DFT results

Cu (111), bare, reaction [C6H5S]* + Ru(tmm)(CO)3 → [C6H5S]Ru(tmm)(CO)2* + CO (Ru(tmm)(CO)3 = tricarbonyl(trimethylenemethane)ruthenium) at a full inhibitor layer of benzenethiol (bound by PhSH → C6H5S* + ½ H2; 5.4 per nm²), 1.48 nm² supercell, gas pressure 10 Pa; transition-state theory on r2SCAN+rVV10 (remark: not checked against measurements; from a constrained structure, not a true saddle; with estimated vibrations); log10 of the prefactor of the reaction from the adsorbed state in s⁻¹ (250 °C): 12.6; log10 of the rate constant of the reaction from the adsorbed state in s⁻¹ (250 °C): -79.2
Si0.5Ge0.5(100):OH,H with OH on Si and H on Ge in each dimer, alternating sides along the row, inhibitor layer of aniline (bound by aniline → C6H6N* + H*, opening a bond of the surface), 0.8 molecules per nm² in a 1.22 nm² surface cell; r2SCAN+rVV10 (remark: this layer may not form); mean length of the N-Si bonds to the surface: 1.74 Å; mean Bader charge of a molecule's largest adsorbed fragment: -0.80 e; change in the cell's dipole moment from the uninhibited surface (positive if its positive end points outward): 0.03 e Å
bare W(110), reaction [C4H9S]* + MoO2Cl2 → Cl* + [C4H9S]MoO2Cl at a full inhibitor layer of butanethiol (bound by BuSH → C4H9S* + ½ H2; 6.1 per nm²), less one molecule per cell,, 1.48 nm² cell, gas at 10 Pa; transition-state theory on optB88-vdW//r2SCAN+rVV10 (remark: not checked against measurements; from a constrained structure, not a true saddle; the adsorbed precursor is ionized, so this holds only at about one per cell; the reference layer relaxed to a lower form; the top may be a constrained point on the way into the layer; with estimated vibrations); log10 of the net rate per site in s⁻¹, ignoring competing reactions (250 °C): -3.1; log10 of the net rate per site in s⁻¹, ignoring competing reactions (400 °C): -1.2; log10 of the net rate per site in s⁻¹, ignoring competing reactions (550 °C): 0.0
bare TiN(100), reaction Mo(CO)6 → Mo(CO)5* + CO* at a full inhibitor layer of 1,2,4-triazole (bound by triazole → C2H2N3* + ½ H2; 5.6 per nm²), 1.78 nm² cell, gas at 10 Pa; transition-state theory on r2SCAN+rVV10 (remark: not checked against measurements; from a constrained structure, not a true saddle; its electronic state is in doubt; with estimated vibrations); log10 of the prefactor of the reaction from the adsorbed state in s⁻¹ (250 °C): 10.6; log10 of the rate constant of the reaction from the adsorbed state in s⁻¹ (250 °C): -31.4
hydroxylated wz-ZnO(0001) slab with a bridging OH surface density of 5.6 nm⁻², reaction [C4H9S]* + MoO2Cl2 → Cl* + [C4H9S]MoO2Cl at a full inhibitor layer of butanethiol (bound by BuSH + OH* → C4H9S* + H2O; 5.5 per nm²), 1.44 nm² supercell, gas pressure 10 Pa; transition-state theory on r2SCAN+rVV10 (remark: not checked against measurements; from a constrained structure, not a true saddle; the polar slab has an unscreened field; the top may be a constrained point on the way into the layer; with estimated vibrations); log10 of the prefactor of the reaction from the adsorbed state in s⁻¹ (400 °C): 11.1
amorphous SiO2 with 4.1×10¹⁴ OH/cm², reaction O-[C3H9Si]* + Cu(dmap)2 → O-Cu(dmap)* + [C3H9Si]dmap (Cu(dmap)2 = bis(1-dimethylamino-2-propoxo)copper) at a full inhibitor layer of (dimethylamino)trimethylsilane (bound by SiMe3(NMe2) + H* → SiC3H9* + C2H7N; 2.8 per nm²), less one molecule per cell,, A = 1.45 nm² per cell; r2SCAN+rVV10 (remark: not checked against measurements; an unconfirmed saddle; one patch of a glass that a learned potential made; the slab has a lower form); transition-state energy (relative to the separated reactants): 0.97 eV; activation barrier (from the adsorbed state): 2.09 eV
amorphous HfO2 with 6.7 OH per nm², reaction OctPO3H2* → OctPO3H2 at a full inhibitor layer of octylphosphonic acid (bound by OctPO3H2 + OH* → PC8H17O3* + H* + H2O; 5.0 per nm²), 1.19 nm² cell; transition-state theory on ωB97M-V//r2SCAN+rVV10 (remark: r2SCAN+rVV10 missed its lab check on layers' densities and losses; from a constrained structure, not a true saddle; one patch of a glass that a learned potential made; the loss may only thin the layer; with estimated vibrations); log10 of the net rate per site in s⁻¹, ignoring competing reactions (150 °C): -8.6; log10 of the net rate per site in s⁻¹, ignoring competing reactions (250 °C): -2.5; log10 of the net rate per site in s⁻¹, ignoring competing reactions (350 °C): 1.7; log10 of the net rate per site in s⁻¹, ignoring competing reactions (450 °C): 4.7
Si(100)-(2×1), with one NH2 and one H on each dimer, and every NH2 on the same side of the row, reaction [C4H9S]* + Hf(NMe2)4 → NMe2* + [C4H9S]Hf(NMe2)3 (Hf(NMe2)4 = tetrakis(dimethylamido)hafnium) at a full inhibitor layer of butanethiol (bound by BuSH + NH2* → C4H9S* + NH3; 3.4 per nm²), less one molecule per cell,, 1.18 nm² cell, gas at 10 Pa; transition-state theory on r2SCAN+rVV10 (remark: not checked against measurements; from a constrained structure, not a true saddle; with estimated vibrations); log10 of the prefactor of the reaction from the adsorbed state in s⁻¹ (250 °C): 8.6; log10 of the rate constant of the reaction from the adsorbed state in s⁻¹ (250 °C): -0.3
bare W(110) versus β-Si3N4(0001) with 6.0 Si-H and 6.0 NH per nm², initial uptake of tetrakis(dimethylamido)hafnium with no inhibitor, 10 Pa precursor partial pressure; transition-state theory on rev-vdW-DF2//r2SCAN+rVV10 (no better than guessing on published processes) (remark: this method missed its lab check on sticking probabilities; first steps on ideal surfaces, not a film's selectivity; this approach missed its lab check on selectivity; uptake on W(110) may be too high); log10 of the uptake rate on W(110) over that on H-terminated Si3N4 (150 °C): 17.2; log10 of the uptake rate on W(110) over that on H-terminated Si3N4 (250 °C): 16.0; log10 of the uptake rate on W(110) over that on H-terminated Si3N4 (350 °C): 15.2
amorphous TiO2 with 4.1 OH per nm², carrying the product of O-H* + Ru(C6H6)(chd) → O-Ru(C6H6)(chd·H)*, reaction Ru(C6H6)(chd·H)* + H2 → RuH(C6H6)(chd·H)* + H* (with that H on an atom that held the fragment), 1.46 nm² cell; optB88-vdW//r2SCAN+rVV10 (remark: not checked against measurements; a product has no bond to the surface, and might desorb; one patch of a glass that a learned potential made; other bonds change too); reaction energy (from the separated reactants to the adsorbed products): 0.12 eV
bare CoSi2(111), ending in a Si-Co-Si trilayer, tricarbonyl(trimethylenemethane)ruthenium adsorbed on a full inhibitor layer of (dimethylamino)trimethylsilane (bound by SiMe3(NMe2) → SiC5H14N* + H*; 2.7 per nm²), 1.10 nm² cell, gas at 10 Pa; transition-state theory on r2SCAN+rVV10 (remark: not checked against measurements; with estimated vibrations); log10 of the equilibrium fractional coverage by the intact molecule, ignoring reactions (250 °C): -9.7
Pt (111), bare, reaction [C4H9S]* + MoCl5 → Cl* + [C4H9S]MoCl4 at a full inhibitor layer of butanethiol (bound by BuSH → C4H9S* + ½ H2; 5.4 per nm²), A = 1.67 nm² per cell; rev-vdW-DF2//r2SCAN+rVV10 (remark: not checked against measurements; its electronic state is in doubt); reaction energy (from the separated reactants to the adsorbed products): -0.79 eV
AlN(0001), with NH2 on three in four of the top Al atoms and NH3 on the rest, carrying the product of Mo(cht)(CO)3 → Mo(cht)(CO)2* + CO, reaction Mo(cht)(CO)2* + H2 → Mo(cht)(CO)(H2)* + CO, 1.00 nm² cell, gas at 10 Pa; transition-state theory on rev-vdW-DF2//r2SCAN+rVV10 (remark: not checked against measurements; the ligand could probably leave far faster unaided; the polar slab has an unscreened field; with estimated vibrations); log10 of the net rate per site in s⁻¹, ignoring competing reactions (150 °C): -20.2; log10 of the net rate per site in s⁻¹, ignoring competing reactions (250 °C): -15.7; log10 of the net rate per site in s⁻¹, ignoring competing reactions (350 °C): -12.6; log10 of the net rate per site in s⁻¹, ignoring competing reactions (450 °C): -10.3
amorphous Si2N2O substrate exposing 1.7 NH2, 3.4 OH and 3.4 NH sites per square nanometer, reaction O-H* + Ru(PhEt)(Et-chd) → O-Ru(PhEt)(Et-chd·H)* (Ru(PhEt)(Et-chd) = (1-ethyl-1,4-cyclohexadiene)(ethylbenzene)ruthenium), 1.18 nm² supercell, gas pressure 10 Pa; transition-state theory on r2SCAN+rVV10 (remark: this method missed its lab check on sticking probabilities; a lower path may exist; its edge-sharing tetrahedra may be unusually reactive; one patch of a glass that a learned potential made; the product can fall back, so it assumes a further step that takes 1 s; the slab has a lower form); log10 of the net rate per site in s⁻¹, ignoring competing reactions (150 °C): -11.6; log10 of the net rate per site in s⁻¹, ignoring competing reactions (250 °C): -12.5; log10 of the net rate per site in s⁻¹, ignoring competing reactions (350 °C): -13.1; log10 of the net rate per site in s⁻¹, ignoring competing reactions (450 °C): -13.5
amorphous Si3N4 surface with 4.3 NH2 nm⁻² and 4.3 NH nm⁻², reaction N-H* + Ru(tmm)(CO)3 → N-Ru(CO)3(tmm·H)* (Ru(tmm)(CO)3 = tricarbonyl(trimethylenemethane)ruthenium) at a full inhibitor layer of pinacolborane (bound by HBpin + H* → BC6H12O2* + H2; 1.7 per nm²), less one molecule per cell,, 1.16 nm² supercell, gas pressure 10 Pa; transition-state theory on optB88-vdW//r2SCAN+rVV10 (remark: not checked against measurements; its edge-sharing tetrahedra may be unusually reactive; one patch of a glass that a learned potential made; the product can fall back, so it assumes a further step that takes 1 s; the slab has a lower form; with estimated vibrations); log10 of the net rate per site in s⁻¹, ignoring competing reactions (150 °C): -9.1; log10 of the net rate per site in s⁻¹, ignoring competing reactions (250 °C): -9.9; log10 of the net rate per site in s⁻¹, ignoring competing reactions (350 °C): -10.5
amorphous Al2O3 with 7.2 OH per nm², MoO2Cl2 adsorbed on a full inhibitor layer of butylsilane (bound by SiH3(nBu) + H* → SiC4H11* + H2; 2.7 per nm²), less one molecule per cell,, 1.11 nm² cell; HSE06-D3(BJ)//r2SCAN+rVV10 (remark: not checked against measurements; one patch of a glass that a learned potential made; the slab has a lower form); molecular adsorption energy (negative if bound): -0.91 eV
model Ru native oxide: disordered RuO2 overlayer on Ru(0001), 3.8 OH per nm², reaction O-H* + Ru(tmm)(CO)3 → O-Ru(CO)3(tmm·H)* (Ru(tmm)(CO)3 = tricarbonyl(trimethylenemethane)ruthenium) at a full inhibitor layer of acetylacetone (enol) (bound by Hacac + OH* → C5H7O2* + H2O; 2.5 per nm²), A = 1.57 nm² per cell; optB88-vdW//r2SCAN+rVV10 (remark: not checked against measurements; its electronic state is in doubt; one patch of a glass that a learned potential made); transition-state energy (relative to the separated reactants): 0.87 eV; activation barrier (from the adsorbed state): 2.04 eV; shift of the transition-state energy by the inhibitor (inhibited less uninhibited surface, each at its best site): 1.06 eV; reaction energy (from the separated reactants to the adsorbed products): -0.04 eV
Ru (0001), bare, reaction Ru(EtCp)2 → C14H17Ru* + H* (by C-H scission; Ru(EtCp)2 = bis(ethylcyclopentadienyl)ruthenium) at a full inhibitor layer of (3-aminopropyl)triethoxysilane (bound by APTES → SiC9H22NO3* + ½ H2; 1.3 per nm²), 1.57 nm² supercell, gas pressure 10 Pa; transition-state theory on r2SCAN+rVV10 (remark: not checked against measurements; assumes that the H is carried off; the inhibitors move aside, over an unknown barrier; with estimated vibrations); log10 of the net rate per site in s⁻¹, ignoring competing reactions (150 °C): 3.8; log10 of the net rate per site in s⁻¹, ignoring competing reactions (250 °C): 2.9; log10 of the net rate per site in s⁻¹, ignoring competing reactions (350 °C): 2.2
bare c-TaN(100) (distorted), MoO2Cl2 adsorbed on a full inhibitor layer of bis(dimethylamino)dimethylsilane (bound by SiMe2(NMe2)2 → SiC4H12N* + C2H6N*; 1.3 per nm²), less one molecule per cell,, 1.54 nm² supercell, gas pressure 10 Pa; transition-state theory on rev-vdW-DF2//r2SCAN+rVV10 (remark: not checked against measurements; its electronic state is in doubt; the ideal slab's distortion is peculiar to this cell; with estimated vibrations); log10 of the equilibrium fractional coverage by the intact molecule, ignoring reactions (400 °C): 0.0
Rh (111), bare, reaction [C4H9S]* + Ru(EtCp)2 → EtCp* + [C4H9S]Ru(EtCp) (Ru(EtCp)2 = bis(ethylcyclopentadienyl)ruthenium) at a full inhibitor layer of butanethiol (bound by BuSH → C4H9S* + ½ H2; 7.0 per nm²), A = 0.99 nm² per cell; rev-vdW-DF2//r2SCAN+rVV10 (remark: not checked against measurements; a structure isn't fully relaxed; a surface atom is drawn up, over an unknown barrier; an inhibitor lifts off the surface, over an unknown barrier; from a constrained structure, not a true saddle; its electronic state is in doubt; r2SCAN+rVV10's magnetism here may be an artefact); transition-state energy (relative to the separated reactants): 4.52 eV; activation barrier (from the adsorbed state): 5.05 eV
clean NiSi(010) (Pnma setting, b the shortest axis), MoO2Cl2 adsorbed on a full inhibitor layer of butanethiol (bound by BuSH → C4H9S* + H*; 4.4 per nm²), A = 1.13 nm² per cell; r2SCAN+rVV10 (remark: the slab has a lower form); shortest distance from the molecule's O to an inhibitor's H: 2.35 Å; net Bader charge of the adsorbed molecule: -0.39 e
Ge(100)-(2×1):H with one H per dimer atom, B2H6 adsorbed, A = 1.28 nm² per cell; r2SCAN+rVV10 (remark: not checked against measurements); molecular adsorption energy (negative if bound): -0.20 eV
hydroxylated (0001) surface of hexagonal La2O3 with 10.0 OH groups per nm², reaction O-H* + Hf(NMe2)4 → O-Hf(NMe2)3* + HNMe2 (Hf(NMe2)4 = tetrakis(dimethylamido)hafnium) at a full inhibitor layer of aniline (bound by aniline + OH* → C6H6N* + H2O; 3.3 per nm²), 1.20 nm² supercell, gas pressure 10 Pa; transition-state theory on rev-vdW-DF2//r2SCAN+rVV10 (remark: not checked against measurements; a higher saddle may lie on the way; an unconfirmed saddle; the slab has a lower form; the surface has many forms, and lower ones may exist; with estimated vibrations); log10 of the rate constant of the reaction from the adsorbed state in s⁻¹ (250 °C): -13.1
amorphous InGaZnO4 with 6.9×10¹⁴ OH/cm², reaction O-H* + Hf(MeCp)2Me(OMe) → O-Hf(MeCp)2Me* + MeOH (Hf(MeCp)2Me(OMe) = methoxo(methyl)bis(methylcyclopentadienyl)hafnium), 1.16 nm² supercell, gas pressure 10 Pa; transition-state theory on ωB97M-V//r2SCAN+rVV10 (remark: r2SCAN+rVV10 missed its lab check on sticking probabilities; one patch of a glass that a learned potential made; the slab has a lower form; with estimated vibrations); Arrhenius activation energy of the reaction from the adsorbed state (250 °C): 0.52 eV; log10 of the rate constant of the reaction from the adsorbed state in s⁻¹ (250 °C): 8.7; log10 of the reverse rate constant in s⁻¹ (250 °C): 4.0; log10 of the reaction probability per collision (250 °C): 0.0